First-principles data

conversion of adsorbed 1,3-cyclohexadiene into cyclo[CH2CHCHCHCHCH]* and H* on Mo(110) precovered with 1.8 CH2CHCHCH2/nm², 1.12 nm² cell, chd: 1,3-cyclohexadiene by r²SCAN+rVV10//rev-vdW-DF2 (remark: the same calculation in rev-vdW-DF2 missed its lab check on clean surfaces' barriers; the layer has a lower arrangement that the search missed; any barrier to entering the layer is left out) → energy of the activated complex relative to the reactant in the gas phase -2.50 eV
the reaction HCOOH* → HCO* + OH* on Ru(0001) precovered with 5.9 CO per nm², 1.02 nm² cell by optB88-vdW//rev-vdW-DF2 (remark: the same calculation in rev-vdW-DF2 missed its lab check on clean surfaces' barriers; any barrier to entering the layer is left out) → energy of the activated complex relative to the reactant in the gas phase -0.50 eV
formation of CH2OH* and H* from CH3OH* on the Rh(111) slab with Cp preadsorbed at a surface density of 1.9 nm⁻², supercell area of 1.57 nm² by r²SCAN+rVV10//rev-vdW-DF2 (remark: the same calculation in rev-vdW-DF2 missed its lab check on clean surfaces' barriers; any barrier to entering the layer is left out; the slab's lower magnetic state isn't used) → energy of the activated complex relative to the reactant in the gas phase -0.02 eV
HCHO* → HCO* + H* on acac-precovered Ir(111) (3.1 acac/nm²), 1.61 nm² cell, acac: acetylacetonate by r²SCAN+rVV10//rev-vdW-DF2 (remark: the same calculation in rev-vdW-DF2 missed its lab check on clean surfaces' barriers; the layer has a lower arrangement that the search missed; the layer rearranges into a higher form than its reference, and a lower one may exist; the search may have missed a lower arrangement of the layer; any barrier to entering the layer is left out; the saddle is mainly another motion than the bond's breaking) → energy of the activated complex relative to the reactant in the gas phase -1.00 eV